First-principles data

Calculations on a (0001)-oriented MoIr5Pt3 surface (R-3m) with DFT-PBEsol yield a surface energy σ of 1.65 J m⁻². With DFT (r2SCAN), we obtain for a (1 1 -1)-oriented Y2Mo3O12 surface (C2/c) a surface energy σ of 0.63 J m⁻². With DFT (r2SCAN), we obtain for a (1 1 0)-oriented Zn4In6Se13 surface (I-43m) (remark: perhaps lowered by a distortion) a surface energy σ of 0.19 J m⁻². Calculations on a (0 1 0)-oriented Cd2ZnO3 surface (Imm2) with DFT (r2SCAN) yield a surface energy σ of 1.00 J m⁻². With DFT (r2SCAN), we obtain for a (0001)-oriented LiYO2 surface (R-3m) (different surface termination) (remark: may be polar) a surface energy σ of 2.19 J m⁻². With DFT (r2SCAN), we obtain for the (111) surface of Y2PdPb6 (Fm-3m) (remark: perhaps lowered by a distortion) a surface energy σ of 0.20 J m⁻². Calculations on the (110) surface of Ti6O11 (C2/m) with DFT (r2SCAN) yield a surface energy σ of 0.84 J m⁻². Calculations on a (0 0 1)-oriented Bi4Cu4O4S5 surface (I4/mmm) with r²SCAN+rVV10 yield a surface energy σ of 0.23 J m⁻². With DFT (r2SCAN), we obtain for the (113) surface of Ag3Au8 (C2/m) a surface energy σ of 0.90 J m⁻². With DFT (r2SCAN), we obtain for a (1 0 1)-oriented Zn4(NH2)(OH)2F5 surface (Pm) a surface energy σ of 0.36 J m⁻². With DFT (r2SCAN), we obtain for a (01-18)-oriented Sc4N3 surface (R-3m) a surface energy σ of 1.36 J m⁻². With DFT (r2SCAN), we obtain for a (3 0 1)-oriented GeS2 surface (I-42d) (remark: may be polar) a surface energy σ of 0.26 J m⁻². Calculations on a (1 1 1)-oriented LiCuO2 surface (P21/c) with r²SCAN+U+rVV10 yield a surface energy σ of 1.10 J m⁻². Calculations on a (0 0 1)-oriented Y4Hf5N10 surface (C2/m) with DFT (r2SCAN) yield a surface energy σ of 1.30 J m⁻². Calculations on a (1 1 1)-oriented V3RuSi8 surface (P4/mmm) with DFT (LDA) yield a surface energy σ of 2.38 J m⁻². Calculations on a (1 0 0)-oriented NdMnTi2O6 surface (P42/nmc) with DFT (r2SCAN) yield a surface energy σ of 1.38 J m⁻². Calculations on the (210) surface of BaSrAlTaO6 (F-43m) with DFT (r2SCAN) yield a surface energy σ of 1.45 J m⁻². Calculations on a (2 1 1)-oriented YHf2Re6 surface (I41/amd) with DFT (r2SCAN) yield a surface energy σ of 2.91 J m⁻². With DFT (r2SCAN), we obtain for the (1 1 0) surface of CuGa2O2(PO4) (C2/c) a surface energy σ of 0.77 J m⁻². With r²SCAN+U+rVV10, we obtain for a (0 1 1)-oriented CsMoTcO7 surface (Pma2) a surface energy σ of 0.17 J m⁻². Calculations on the (10-13) surface of Ba6Sc2Al3IrO15 (P-6m2) with DFT (r2SCAN) (remark: may be polar) yield a surface energy σ of 1.34 J m⁻². With DFT (r2SCAN), we obtain for a (2-1-12)-oriented Mn4FeGe3 surface (P-31m) a surface energy σ of 1.27 J m⁻². With DFT (r2SCAN), we obtain for a (1 1 0)-oriented MgPtCd surface (F-43m) a surface energy σ of 0.91 J m⁻². With DFT (r2SCAN), we obtain for a (0 0 1)-oriented NbNi4IrCuTe2 surface (I-4m2) (treated as non-magnetic) a surface energy σ of 0.29 J m⁻². With r²SCAN+rVV10, we obtain for a (10-10)-oriented K6PdI4 surface (R-3c) a surface energy σ of 0.21 J m⁻². With DFT (r2SCAN), we obtain for the (111) surface of Hf2ReRh (Fm-3m) a surface energy σ of 2.73 J m⁻². Calculations on a (0 3 1)-oriented K2MgHg2S4 surface (Ibam) with r²SCAN+rVV10 yield a surface energy σ of 0.38 J m⁻². With DFT (r2SCAN), we obtain for a (2 1 0)-oriented BiAuTe surface (P213) a surface energy σ of 0.40 J m⁻². Calculations on a (2 1 0)-oriented PbBr2 surface (Pca21) with r²SCAN+rVV10 yield a surface energy σ of 0.29 J m⁻². With r²SCAN+rVV10, we obtain for a (1 0 0)-oriented Pb2LaCl2F5 surface (Cmcm) a surface energy σ of 0.25 J m⁻². Calculations on a (11-20)-oriented Na15CuMo8O32 surface (R-3m) with DFT (r2SCAN) yield a surface energy σ of 0.60 J m⁻². With DFT (r2SCAN), we obtain for a (1 0 -1)-oriented Gd8Si4O19 surface (P21) a surface energy σ of 1.04 J m⁻².